1. monoclinic CaScCuSe<sub>3</sub> (P2<sub>1</sub>/m, No. 11), (001) face, film 16.9 angstroms in thickness: HISS ionization potential 5.77 eV
2. Mg2SbAsSe6 (R3): SCAN+rVV10 calculated band gap 1.57 eV
3. monoclinic Sc<sub>3</sub>AsS<sub>2</sub> (C2/m, No. 12): DFT-HSE06 density of states within about 0.4 eV of the Fermi level 0.359 states/eV per atom
4. tetragonal RhAu<sub>8</sub> (I4/mmm, No. 139): DFT-r2SCAN density of states within about 0.4 eV of the Fermi level 0.540 states/eV per atom
5. tetragonal Ru<sub>4</sub>Zn<sub>2</sub>GaGe (P4/mmm, No. 123), Si substituting for Ge, 1 out of 4: rev-vdW-DF2 (remark: doubtful: it includes the strain energy of another functional's geometry) substitution energy -0.74 eV
6. tetragonal LaPdNiSb<sub>2</sub> (P4/nmm, No. 129), (100) face, film 6.8 angstroms in thickness: BEEF-vdW (remark: doubtful) density of states within about 0.2 eV of the Fermi level 0.589 states/eV per atom
7. tetragonal Be<sub>2</sub>SnSiAs<sub>4</sub> (I-4, No. 82), Bi substituting for As, x_Bi = 12.5%: DFT-HSE06 lattice constant a 5.548 Å, lattice constant c 11.11 Å, mean distance from the doped site to its 4 nearest neighbours 2.580 Å, change in volume per atom 4.522 %
8. rhombohedral Ba<sub>2</sub>NF (R-3m, No. 166), (10-10) face, film 10.2 angstroms in thickness: r2SCAN+D3(BJ) calculated band gap 0.00 eV